Calculated properties

At the rev-vdW-DF2//r2SCAN+rVV10 level, CO on the (101) surface of α-cristobalite SiO₂ carrying 4.9 NH₂ groups per nm² (molecularly adsorbed at 0.61 per nm²) (remark: not checked against measurements; the surface is metastable, as it has a lower form; at best metastable, as a reacted form is lower in r2SCAN+rVV10) shows an E_ads (negative for stable adsorption) of -0.17 eV.

According to r2SCAN, an O atom (bonded to 3 Ga and 1 Zn; 2.39 Å from the defect) at an O vacancy (charge 0; the missing O was bonded to 3 Ga; nearest metals Ga at 1.5 Å, Ga at 1.6 Å, Ga at 2.8 Å, Ga at 3.1 Å and Ga at 3.7 Å) in amorphous Ga-Zn oxide (Ga:Zn = 5:1) (remark: not checked against measurements; a learned potential made the glass; with the core hole its sign may differ) has an initial-state oxygen 1s core-electron binding energy minus its mean value in the film without defects of 0.17 eV and a ΔEB(O 1s, initial state) with respect to the same site in the defect-free cell of 0.24 eV.

According to HSE06, N_O–F_O in C-type Y₂O₃ (charge +1, spin 1/2, about C1 symmetry, nucleus: O with 4 Y at 2.26 to 2.30 Å, 2.95 Å from the atom with the most spin) has an integrated p spin density inside the atomic PAW sphere of 0.017 electrons.

At the PBEsol on HSE06 geometries level, Sn on Ge's site next to a vacancy of Si in zinc-blende SiGe in F-43m (an ordered alloy, charge -1, spin 1/2, about Cs symmetry) (remark: sensitive to the k-mesh) shows a sum of Ge atomic spin populations of 0.52 electrons, a sum of Si atomic spin populations of 0.46 electrons and a sum of Sn atomic spin populations of 0.01 electrons.

At the HSE06 on r2SCAN+rVV10 geometries level, Hf₀.₅Zr₀.₅O₂:Ba (Pca2₁, 3.12% cation-site substitution, 1.56% of O sites vacant for charge balance) ((001) film, +2% biaxial strain, Zr₁₆Hf₁₅BaO₆₃ SQS cell, homogeneous polarization switching with polar and spacer layers interchanged) (remark: not checked against measurements; the path passes a structure below both polar states; may be too low, as this method's own top may lie elsewhere) shows a polarization switching barrier of 13.3 meV per formula unit.

According to rev-vdW-DF2, the reaction SiHCl3* → SiHCl2* + Cl* on Si-terminated tetragonal WSi2(112) precovered with 4.8 CH3 per nm² (1.24 nm² cell) (remark: not checked against measurements; the surface itself rearranges; the layer rearranges into a higher form than its reference, and a lower one may exist) has a ΔrE for separately adsorbed species of 0.31 eV.

According to HSE06, the point defect Crᵢ in HfZrO₄ in P2₁ (alloy with an ordered atomic arrangement) (remark: a lower state may be missing; less sure for a partly filled d or f shell; the host's gap may be too narrow; this method missed its lab check) has a transition level (+1/−1) above Ev of 4.60 eV, a transition level (+1/−1) below Ec of 1.13 eV, a double acceptor level (−1/−2) above Ev of 5.09 eV and a double acceptor level (−1/−2) below Ec of 0.64 eV.

At the optB88-vdW//rev-vdW-DF2 level, the W(CO)₆/H₂ process for W, W(CO)₆(g) + 18 H₂(g) → W(s) + 6 CH₄(g) + 6 H₂O(g) (remark: this method missed its lab check, putting depositions too far uphill) shows a reaction energy from total electronic energies of -10.83 eV, a free energy change of the reaction at 200 °C, 1 bar of each gas of -4.24 eV, a free energy change of the reaction at 300 °C, 1 bar of each gas of -3.49 eV and a free energy change of the reaction at 400 °C, 1 bar of each gas of -2.68 eV.

According to HSE06, Pt occupying a lattice site of Si with additional H near the interface between a film of SiO₂ and its Si(001) substrate (3.6 angstroms inside the silicon from interface 1) (remark: one site in one model; this method missed its lab check) has an isotropic part of the 195Pt hyperfine tensor at the atom with the largest spin, charge state -2 of -184.3 MHz.

According to HSE06 on r2SCAN geometries, a Ga atom (bonded to 5 O; 2.44 Å from the defect) at interstitial H (charge -1; as a hydroxyl; nearest metals Ga at 2.4 Å, In at 2.8 Å, Zn at 2.9 Å, Zn at 3.0 Å and Ga at 3.6 Å) in a-InGaZnO (In:Ga:Zn = 3:2:1) (remark: such values missed their lab check; a learned potential made the glass; it may ionize in a larger cell; metals trap two of the electrons, and in HSE06 such forms are almost never as stable as charge +1; includes a lasting rearrangement of the glass) has a ⁷¹Ga quadrupolar coupling constant C_Q of 18.8 MHz.

According to r2SCAN, interstitially incorporated Ga in amorphous Hf₄₁Si₁₁N₄₈ (initially placed in the largest voids and relaxed, averaged over sites) (remark: this method missed its lab check; a learned potential made the glass; single hops understate the barrier to diffusion) has a lowest single-hop migration barrier of 1.07 eV and an insertion energy at the transition state of the easiest hop, with respect to bulk Ga of 2.03 eV.

According to RPBE on rescaled r2SCAN geometries, a freestanding 1.13 nm (112̄0) film of MoP in P6̄m2 (7-atomic-layer slab, ordered Cl adsorption on the top side at a coverage of 5.6 × 10¹⁴ atoms/cm²) (remark: functionals differ widely on its moments) has a largest local magnetic moment on any atom of 0.30 μB, a minimum local magnetic moment (negative if antiparallel to the largest) of 0.00 μB and a sum of local magnetic moments per 15-atom cell of 0.50 μB.